crystal & symmetry & theory & remark & result \\
\hline
Ca3Ag2Ga4 & C2/m & r²SCAN & - & resistivity–mean free path product along the worst axis 36.7 ×10⁻¹⁶ Ω m² \\
CrFePt₁₄ & P4/mmm & r²SCAN & - & D(E$_F$) 1.20 per eV per atom \\
Pb2CoTeO6 & R-3 & r²SCAN+U & - & ratio of bulk modulus to shear modulus 5.22; longitudinal acoustic velocity 4.40 km s⁻¹; shear sound velocity 1.72 km s⁻¹; Debye sound velocity v$_D$ 1.95 km s⁻¹; T$_{Debye}$ 247 K; amorphous limit of the lattice thermal conductivity 0.79 W/m·K \\
CsPbMnCl$_6$ & P1 & HSE06 & - & maximum absolute local magnetic moment on Mn (atomic-sphere integration) 3.70 μB \\
NaAm3I8 & R-3m & r²SCAN+rVV10 & - & average Bader charge of Na 0.86 e; average Bader charge of Am 1.53 e; average Bader charge of I -0.68 e \\
Zr2Ge & I4/mcm & r²SCAN & - & shear modulus of elasticity 89.5 GPa; modulus of elasticity 217 GPa; lateral contraction ratio ν 0.21; density ρ 7.05 g/cm3; bulk modulus −V(∂P/∂V) 127 GPa; universal anisotropy 0.14 \\
InGa$_4$ & I4/mmm & r²SCAN & - & In-site V$_{zz}$ 2.30 ×10²¹ V/m²; EFG asymmetry parameter η at the In site 0.00; magnitude of the In quadrupole coupling constant 42.9 MHz; frequency of the uppermost In NQR line 7.15 MHz \\
RbPSe$_2$S & Immm & r²SCAN+rVV10 & - & ΔH$_f$ -0.7 eV/atom \\
MgMnV$_5$O$_{12}$ & P1 & r²SCAN+U & - & NN V–O separation 1.71 Å; NN Mn–O separation 2.08 Å; NN Mg–O separation 2.10 Å \\
Ca$_7$Sb$_3$N$_2$ & Cmmm & r²SCAN & - & Ca-3d N(E$_F$) per eV per Ca atom 0.13; Sb-5s N(E$_F$) per eV per Sb atom 0.039; Sb-5p N(E$_F$) per eV per Sb atom 0.86; N-2p N(E$_F$) per eV per N atom 0.20 \\
EuH2 & Pnma & r²SCAN shifted to the HSE06 gap & - & refractive index along the a axis at 589 nm 3.48; real part of the refractive index for E ∥ b at 589 nm 3.22; n$_c$(589 nm) 3.91 \\
La$_2$Cu$_2$Al & P4/mbm & r²SCAN & - & lightness in the CIE L*a*b* color space 78; a* value -1; b* (CIELAB color) -1; CIE 1976 a,b chroma 1 \\
Li3Ce2NpSe6 & C2/m & r²SCAN & - & density-of-states mass of conduction electrons 1.6 m0; electron effective density of states (Nc) at 300 K 4.9e+19 per cm³; separation between the lowest conduction band and the next one of the same spin 0.00 eV; valence-band density-of-states effective mass 25 m0; effective density of states in the valence band at 300 K 3.2e+21 per cm³; ΔE to next VB (same spin) 0.02 eV \\
ZrP & Fm-3m & r²SCAN & - & NN Zr–P separation 2.65 Å \\
SrCd2Sb2 & P-3m1 & r²SCAN+rVV10 & - & ratio of bulk modulus to shear modulus 2.10; longitudinal acoustic velocity 3.45 km s⁻¹; shear sound velocity 1.86 km s⁻¹; Debye sound velocity v$_D$ 2.08 km s⁻¹; T$_{Debye}$ 199 K; amorphous limit of the lattice thermal conductivity 0.41 W/m·K \\
Mo$_2$Cr$_3$B$_2$ & C2/m & r²SCAN & - & plasma frequency 3.02 eV; rms electron group velocity at E$_F$ 2.86 ×10⁵ m/s; ρλ 16.0 ×10⁻¹⁶ Ω m²; ħω_p,min 2.93 eV; ħω_p (max) 3.16 eV; ρ × λ (best axis) 15.4 ×10⁻¹⁶ Ω m² \\
Hf$_3$Pd$_4$Sb$_4$ & I-42m & r²SCAN & - & splitting of the top two valence bands 0.00 eV \\
Y3Cu2Ga3 & Cmcm & r²SCAN & metallic, and in good metals electrons carry most of the heat & Wiedemann–Franz electronic thermal conductivity at 300 K 14 W/m·K; ratio of bulk modulus to shear modulus 1.69; longitudinal acoustic velocity 4.87 km s⁻¹; shear sound velocity 2.80 km s⁻¹; Debye sound velocity v$_D$ 3.11 km s⁻¹; T$_{Debye}$ 341 K; amorphous limit of the lattice thermal conductivity 0.79 W/m·K \\
Ba$_7$Ta$_3$O$_{15}$ & P1 & HSE06 & - & calculated energy gap 2.1 eV \\
TiFe$_2$B$_4$ & Immm & r²SCAN & - & unscreened Drude plasma energy 3.86 eV; smallest principal Drude plasma energy ħω_p 3.66 eV; lowest volume plasmon energy E$_p$ 23.30 eV; percentage of solar radiation absorbed by an opaque slab 45 %; daylight transmission at 10 nm thickness 23 %; hyperbolic spectral bandwidth Δ(ħω) 0.00 eV \\
Sc$_5$Pt$_3$ & P4/ncc & r²SCAN & - & D(E$_F$) 0.81 per eV per atom \\
ScCrNbO6 & P-31c & r²SCAN+U & - & CBM effective mass 1.40 m0 \\
RbNaGa$_2$Cl$_8$ & R-3 & r²SCAN+rVV10 & - & density-of-states mass of conduction electrons 0.57 m0; electron effective density of states (Nc) at 300 K 1.1e+19 per cm³; energy of the next conduction band above the lowest one 0.64 eV; effective mass (holes) 14 m0; valence-band density-of-states effective mass 20 m0; effective density of states in the valence band at 300 K 2.2e+21 per cm³ \\
Ca5In2Sn & I4/mcm & r²SCAN & - & average Bader volume of Ca 17.8 Å3; average Bader volume of In 50.6 Å3; average Bader volume of Sn 69.4 Å3 \\